{"compound": "Co₄GaAlSn₂", "space_group": "Pmmm", "method": "r²SCAN", "density of states within about 0.4 eV of the Fermi level [states/eV per atom]": 0.310, "spin polarisation near the Fermi level [%]": 12.56, "highest zone-centre vibration of the computed cell [cm⁻¹]": 301.1, "largest spin moment on one atom [μB]": 0.889}